Calculated properties

## Li2SiWO6 in R-3, R-3 order with 0% unlike pairs
vdW-DF-C09 results
remark: doubtful: it includes the strain energy of another functional's geometry
formation enthalpy: -2.33 eV atom⁻¹

## Co3Ga2Al in I4/mmm, I4/mmm order with 56% unlike pairs
DFT-PBEsol results
formation enthalpy: -0.44 eV atom⁻¹

## Ag7Ge in Fm-3m
DFT-r2SCAN results
formation enthalpy: 0.07 eV atom⁻¹

## USbTe in I4/mmm
DFT (LDA) results
formation enthalpy: -0.39 eV atom⁻¹

## ULi4Cs2O6 in P-3m1
DFT-r2SCAN results
formation enthalpy: -2.29 eV atom⁻¹

## AsS2 in Pa-3
r²SCAN+D3(BJ) results
formation enthalpy: 0.17 eV atom⁻¹

## Ni3ZrGe4 in Pm
DFT-r2SCAN results
formation enthalpy: -0.23 eV atom⁻¹

## PdAuAl2 in P-3m1
DFT-PBEsol results
formation enthalpy: -0.51 eV atom⁻¹

## Sn4H8N2S2 in C2/c
rVV10 results
formation enthalpy: 0.23 eV atom⁻¹

## Ru2YP2 in P4/nmm
OFR2 results
remark: doubtful: it includes the strain energy of another functional's geometry
formation enthalpy: -0.97 eV atom⁻¹

## ordered AlTa0.75Nb0.25O4 in C2
DFT (LDA) results
remark: doubtful: it includes the strain energy of another functional's geometry
formation enthalpy: -3.32 eV atom⁻¹

## Al5NbTa2 in I4/mmm
DFT-PBEsol results
formation enthalpy: -0.29 eV atom⁻¹

## AlAg4Sc5 in P4/mmm
DFT-PBEsol results
formation enthalpy: -0.34 eV atom⁻¹

## ZrTi3V8N4 in I4mm
PET-OMat-S (machine-learned potential) results
formation enthalpy: -0.88 eV atom⁻¹

## Al3SbAs2 in P-3m1, P3m1 order with 17% unlike pairs
WC results
remark: doubtful: it includes the strain energy of another functional's geometry
formation enthalpy: -0.16 eV atom⁻¹

## Ga2ZnCu in Cmcm
DFT-PBEsol results
formation enthalpy: -0.02 eV atom⁻¹

## Al4In2As5Sb in P3m1
PET-OMAD-S (machine-learned potential) results
formation enthalpy: -0.28 eV atom⁻¹

## Li5PO in P4/mmm
MACE-MPA-0 (machine-learned potential) results
formation enthalpy: -1.05 eV atom⁻¹

## SnHg3S4 in Pm-3m
DFT-PBEsol results
remark: doubtful
formation enthalpy: -0.19 eV atom⁻¹

## AgCo2Si4 in R-3m
DFT-PBEsol results
formation enthalpy: -0.37 eV atom⁻¹

## Ti2HfSi3 in C2/c
DFT-HSE06 results
remark: doubtful: it includes the strain energy of another functional's geometry
formation enthalpy: -0.81 eV atom⁻¹

## NiMn2Cr in Fm-3m
MS-B86bl results
remark: doubtful
formation enthalpy: -0.10 eV atom⁻¹

## Ni2Fe3Mn2 in I4mm
DFT-PBEsol results
remark: doubtful
formation enthalpy: -0.01 eV atom⁻¹

## CuSn6TeSe in P-6
rMS-RPBEl results
remark: doubtful: it includes the strain energy of another functional's geometry
formation enthalpy: 0.04 eV atom⁻¹